Calculated properties

Q: What does transition-state theory on optB88-vdW//r2SCAN+rVV10 give for the reaction HfCl4 → HfCl3* + Cl* at a full inhibitor layer of 1,2-ethanedithiol (bound by ethanedithiol → C2H5S2* + ½ H2; 6.1 per nm²), less one molecule per cell, on clean (111) facet of Cu (1.48 nm² cell, gas at 10 Pa) (remark: not checked against measurements; a surface atom is drawn up, over an unknown barrier; an unconfirmed saddle; the reference layer relaxed to a lower form; with estimated vibrations)?
A: The log10 of the rate constant of the reaction from the adsorbed state in s⁻¹ (250 °C) is -4.7.

Q: What does transition-state theory on optB88-vdW//r2SCAN+rVV10 give for the reaction InCp → In* + C5H5* (InCp = (cyclopentadienyl)indium) at a full inhibitor layer of (dimethylamino)trimethylsilane (bound by SiMe3(NMe2) → SiC5H14N* + ½ H2; 2.0 per nm²) on clean (110) facet of Mo (1.54 nm² cell, gas at 10 Pa) (remark: not checked against measurements; a higher saddle may lie on the way; from a constrained structure, not a true saddle; the inhibitors move aside, over an unknown barrier; the top may be a constrained point on the way into the layer; with estimated vibrations)?
A: The log10 of the rate constant of the reaction from the adsorbed state in s⁻¹ (250 °C) is 5.5.

Q: What does transition-state theory on optB88-vdW//r2SCAN+rVV10 give for the reaction [C6H5O]* + MoCl5 → Cl* + [C6H5O]MoCl4 at a full inhibitor layer of phenol (bound by phenol → C6H5O* + ½ H2; 5.6 per nm²), less one molecule per cell, on TiN (100), bare (1.78 nm² cell, gas at 10 Pa) (remark: not checked against measurements; each molecule is taken to wait as the bound ion; from a constrained structure, not a true saddle; its electronic state is in doubt; the adsorbed precursor is ionized, so this holds only at about one per cell; the top may be a constrained point on the way into the layer; with estimated vibrations)?
A: The log10 of the rate constant of the reaction from the adsorbed state in s⁻¹ (400 °C) is -4.0.

Task: estimate the transition-state theory on HSE06-D3(BJ)//r2SCAN+rVV10 result for the reaction Si-H* + Ru(dmbd)(CO)3 → Si-Ru(CO)3(dmbd·H)* (Ru(dmbd)(CO)3 = tricarbonyl(2,3-dimethylbutadiene)ruthenium) on Si0.5Ge0.5(100)-(2×1), with one H on each dimer atom (1.22 nm² cell, gas at 10 Pa) (remark: r2SCAN+rVV10 missed its lab check on sticking probabilities; one random arrangement of the alloy; the saddle may be that of another motion; with estimated vibrations).
Answer: log10 of the rate constant of the reaction from the adsorbed state in s⁻¹ (250 °C) -0.9

Q: What does transition-state theory on rev-vdW-DF2//r2SCAN+rVV10 give for the reaction O-[C3H9Si]* + MoCl5 → O-MoCl4* + [C3H9Si]Cl at a full inhibitor layer of (dimethylamino)trimethylsilane (bound by SiMe3(NMe2) + H* → SiC3H9* + C2H7N; 3.4 per nm²) on Si(100)-(2×1) surface with one OH and one H per dimer and all OH groups aligned on one side of the row (1.18 nm² cell, gas at 10 Pa) (remark: not checked against measurements; an electron may have moved between the precursor and the surface; from a constrained structure, not a true saddle; with estimated vibrations)?
A: The log10 of the rate constant of the reaction from the adsorbed state in s⁻¹ (400 °C) is -21.3.

Task: estimate the transition-state theory on optB88-vdW//r2SCAN+rVV10 result for the reaction HfCp(NMe2)3 → Hf(C5H5)(NMe2)2* + NMe2* (HfCp(NMe2)3 = (cyclopentadienyl)tris(dimethylamido)hafnium) at a full inhibitor layer of butyltrihydroxysilane (bound by Si(nBu)(OH)3 → SiC4H11O3* + ½ H2; 5.4 per nm²), less one molecule per cell, on clean (110) facet of W (1.48 nm² cell, gas at 10 Pa) (remark: not checked against measurements; from a constrained structure, not a true saddle; the reference layer relaxed to a lower form; with estimated vibrations).
Answer: log10 of the rate constant of the reaction from the adsorbed state in s⁻¹ (250 °C) -79.2

Q: What does transition-state theory on rev-vdW-DF2//r2SCAN+rVV10 give for the reaction Ru(tmm)(CO)3 → Ru(tmm)(CO)2* + CO (Ru(tmm)(CO)3 = tricarbonyl(trimethylenemethane)ruthenium) at a full inhibitor layer of 3-hexyne (bound by hexyne + H* → C6H11*; 2.7 per nm²), less one molecule per cell, on amorphous MoO3 with 4.1 OH per nm² (a model of molybdenum's native oxide) (1.46 nm² cell, gas at 10 Pa) (remark: not checked against measurements; an unconfirmed saddle; one patch of a glass that a learned potential made; with estimated vibrations)?
A: The log10 of the rate constant of the reaction from the adsorbed state in s⁻¹ (250 °C) is -5.9 and the log10 of the reverse rate constant in s⁻¹ (250 °C) is 10.0.

Q: What does transition-state theory on ωB97M-V//r2SCAN+rVV10 give for the reaction RuCpEt(CO)2 → Ru(C5H5)Et(CO)* + CO (RuCpEt(CO)2 = dicarbonyl(cyclopentadienyl)(ethyl)ruthenium) at a full inhibitor layer of acetic acid (bound by AcOH + OH* → C2H3O2* + H2O; 3.4 per nm²), less one molecule per cell, on amorphous SiO$_{2}$ with 4.1 OH per 100 Å² of surface (1.45 nm² cell, gas at 10 Pa) (remark: not checked against measurements; an unconfirmed saddle; one patch of a glass that a learned potential made; the slab has a lower form; with estimated vibrations)?
A: The log10 of the rate constant of the reaction from the adsorbed state in s⁻¹ (250 °C) is -6.3.

Q: What does transition-state theory on rev-vdW-DF2//r2SCAN+rVV10 give for the reaction N-H* + HfCl4 → N-HfCl3* + HCl at a full inhibitor layer of octylphosphonic acid (bound by OctPO3H2 + NH2* → PC8H18O3* + NH3; 4.3 per nm²) on NH$_{2}$/NH-terminated amorphous Si$_{3}$N$_{4}$ (4.3 NH$_{2}$/nm², 4.3 NH/nm²) (1.16 nm² cell, gas at 10 Pa) (remark: not checked against measurements; from a constrained structure, not a true saddle; its edge-sharing tetrahedra may be unusually reactive; one patch of a glass that a learned potential made; the slab has a lower form; with estimated vibrations)?
A: The log10 of the rate constant of the reaction from the adsorbed state in s⁻¹ (250 °C) is -25.6.

Task: estimate the transition-state theory on rev-vdW-DF2//r2SCAN+rVV10 result for the reaction MoCl5 → MoCl4* + Cl* at a full inhibitor layer of ethanol (bound by EtOH → C2H5O* + ½ H2; 5.4 per nm²) on bare Co(0001) (1.47 nm² cell, gas at 10 Pa) (remark: not checked against measurements; from a constrained structure, not a true saddle; the adsorbed precursor is ionized, so this holds only at about one per cell; the top may be a constrained point on the way into the layer; with estimated vibrations).
Answer: log10 of the rate constant of the reaction from the adsorbed state in s⁻¹ (400 °C) 7.9

Task: estimate the transition-state theory on HSE06-D3(BJ)//r2SCAN+rVV10 result for the reaction PCl3 → PCl2* + Cl* on Ge(100)-2×1:H, with a single H on every dimer atom (1.28 nm² cell, gas at 10 Pa) (remark: r2SCAN+rVV10 missed its lab check on sticking probabilities; a structure isn't fully relaxed; an approximate top, which may be no true saddle; other bonds change too; the saddle may be that of another motion).
Answer: log10 of the rate constant of the reaction from the adsorbed state in s⁻¹ (250 °C) -1.2

Q: What does transition-state theory on ωB97M-V//r2SCAN+rVV10 give for the reaction [C6H4N3]* + Hf(NMe2)4 → NMe2* + [C6H4N3]Hf(NMe2)3* (Hf(NMe2)4 = tetrakis(dimethylamido)hafnium) at a full inhibitor layer of benzotriazole (bound by benzotriazole + OH* → C6H4N3* + H2O; 4.2 per nm²) on amorphous HfO$_{2}$ with 6.7 OH per 100 Å² of surface (1.19 nm² cell, gas at 10 Pa) (remark: not checked against measurements; from a constrained structure, not a true saddle; one patch of a glass that a learned potential made; with estimated vibrations)?
A: The log10 of the rate constant of the reaction from the adsorbed state in s⁻¹ (250 °C) is -16.8.

Q: What does transition-state theory on optB88-vdW//r2SCAN+rVV10 give for the reaction HfCl4 → HfCl3* + Cl* at a full inhibitor layer of butylphosphonic acid (bound by BuPO3H2 → PC4H10O3* + ½ H2; 5.7 per nm²), less one molecule per cell, on clean (0001) facet of Ru (1.57 nm² cell, gas at 10 Pa) (remark: not checked against measurements; from a constrained structure, not a true saddle; the inhibitors move aside, over an unknown barrier; the reference layer relaxed to a lower form; the top may be a constrained point on the way into the layer; with estimated vibrations)?
A: The log10 of the rate constant of the reaction from the adsorbed state in s⁻¹ (250 °C) is -5.8.

Q: What does transition-state theory on r2SCAN+rVV10 give for the reaction MoF6 → MoF5* + F* at a full inhibitor layer of butylphosphonic acid (bound by BuPO3H2 + OH* → PC4H10O3* + H2O; 5.4 per nm²) on amorphous Al$_{2}$O$_{3}$ with 7.2 OH per 100 Å² of surface (1.11 nm² cell, gas at 10 Pa) (remark: not checked against measurements; from a constrained structure, not a true saddle; one patch of a glass that a learned potential made; the reference layer relaxed to a lower form; the slab has a lower form; with estimated vibrations)?
A: The log10 of the rate constant of the reaction from the adsorbed state in s⁻¹ (400 °C) is -29.7.